Simulation summary

gadolinium- and titanium-doped Pca2_1 Hf<sub>0.5</sub>Zr<sub>0.5</sub>O<sub>2</sub> with the two dopants on 6.25% and 3.12% of the cation sites respectively and 1.56% of the O sites vacant for charge compensation, 0 GPa, Zr<sub>15</sub>Hf<sub>14</sub>Gd<sub>2</sub>TiO<sub>63</sub> quasirandom supercell, single configuration
functional: DFT-HSE06
remark: not checked against measurements; uncertain, as one strain is very soft
K<sub>VRH</sub>: 153 GPa
G<sub>H</sub>: 87 GPa